* Pb2BiNbO6 (C2/m): HSE06 mean distance from the Pb site to its 5 nearest neighbours 2.566 Å